Q: What does r²SCAN+rVV10 give for the reaction [C6H6N]* + HfCp(OMe)3 → OMe* + [C6H6N]Hf(C5H5)(OMe)2 (HfCp(OMe)3 = (cyclopentadienyl)trimethoxohafnium) at a full inhibitor layer of aniline (bound by aniline + OH* → C6H6N* + H2O; 4.2 per nm²), less one molecule per cell, on amorphous HfO2 with 6.7 OH per nm² (1.19 nm² cell) (remark: not checked against measurements; in the adsorbed product the ligand only bridges to the surface; one patch of a glass that a learned potential made)?
A: The reaction energy (from the separated reactants to the adsorbed products) is -0.65 eV.